First-principles data

compound  space group  case  functional  remark  E$_{em}$^vert (h⁺ capture, initial q = +3) [eV]  E$_{abs}$ for hole photoemission to the valence band from q = +4 (vertical) [eV]
monoclinic HfO$_2$  No. 14  C$_\text{i}$ center, spin magnetic moments of 0 and 1 μB in charge states +4 and +3, respectively, metastable in charge state +4  HISS  one charge is never the lowest (negative U); the host also self-traps holes; such values missed their lab check  0.59  5.20